r²SCAN gives LiPuBi [P6_3/mmc] a mean atomic volume of 25.2 Å³ per atom. r2SCAN+rVV10 predicts that Cs2KAlBi2 [Ibam] has a mean atomic volume of 42.1 Å³ per atom. r2SCAN+rVV10 gives FePd2O6 [P-31m] a mean atomic volume of 11.1 Å³ per atom. r²SCAN predicts that KLu(SeO4)2 [R-3] has a mean atomic volume of 15.4 Å³ per atom. r²SCAN gives Hf5TaRu6 [Immm] a mean atomic volume of 16.6 Å³ per atom. r²SCAN predicts that Sc2SbN [P4/nmm] has a mean atomic volume of 18.7 Å³ per atom. r²SCAN gives Sr2TaPt7P3 [I-4m2] a mean atomic volume of 17.8 Å³ per atom. r2SCAN+rVV10 gives C26H36N2O6P2 [P-1] a mean atomic volume of 8.8 Å³ per atom. r2SCAN+rVV10 gives Ca4Sb2N [I4/mmm] a mean atomic volume of 25.8 Å³ per atom. r²SCAN predicts that La2RhSi [Amm2] has a mean atomic volume of 25.1 Å³ per atom. r2SCAN+rVV10 predicts that SrCaBi6 [P4/mmm] has a mean atomic volume of 30.9 Å³ per atom. r2SCAN+rVV10 gives C14H11NO2S [P-1] a mean atomic volume of 9.8 Å³ per atom. r2SCAN+rVV10 gives Cs2RhBr2Cl4 [I4/mmm] a mean atomic volume of 29.5 Å³ per atom. r²SCAN predicts that Mg7Pd2Ga2 [C2/m] has a mean atomic volume of 18.4 Å³ per atom. r²SCAN gives Th2PaS3 [P-3m1] a mean atomic volume of 22.6 Å³ per atom. r²SCAN predicts that EuHf(BO3)2 [R-3] has a mean atomic volume of 12.1 Å³ per atom.